Computed values

## elemental silicon-I, In–Pt complex (In_Si–Pt_Si), charge -1
DFT (r2SCAN) results
remark: such values missed their lab check; one k-point can split like atoms by about 0.3 eV; the frozen core may make Si's shifts 10 to 20% too large
initial-state Si 2p ΔBE referenced to the defect-free host (1 atom, distance to defect center 3.9 Å, algebraic minimum over 2 nonequivalent sites at that distance): -0.34 eV
initial-state Si 2p core-level binding energy shift relative to the pristine crystal for an atom 3.9 Å from the defect center (higher value of 2 inequivalent site types at that distance): -0.18 eV
initial-state Si 2p core-level binding energy shift relative to the pristine crystal for an atom 4.0 Å from the defect center: -0.40 eV
initial-state Si 2p ΔBE referenced to the defect-free host (1 atom, distance to defect center 4.1 Å, algebraic minimum over 2 nonequivalent sites at that distance): -0.42 eV
mean Si 2p BE shift vs. defect-free bulk in the initial-state approximation (2 atoms 4.1 Å from the defect centre, higher-valued of 2 groups at this distance): -0.33 eV
initial-state Si 2p core-level binding-energy shift relative to the perfect crystal, averaged over 2 atoms 4.2 Å from the defect center: -0.33 eV